Within r²SCAN+rVV10, the band of the skeletal bend at N bonded to two C and Hf (mixed with the skeletal bend at Hf bonded to two N and two O; one mode per cell) at the reacting site before the step (O)2Hf(NEtMe)2* + H2O → (O)2Hf(NEtMe)(OH)* + HNEtMe (earlier: Hf(NEtMe)4 binds at O-H and loses NEtMe as HNEtMe, then the grafted group loses NEtMe as HNEtMe to another O-H) on amorphous SiO2 surface with 4.1 OH groups per nm² (cell covering 1.5 square nanometres) (remark: one small patch, and a learned potential made the glass) is found to have an assigned motion's contribution to the vibrational band of 41 %.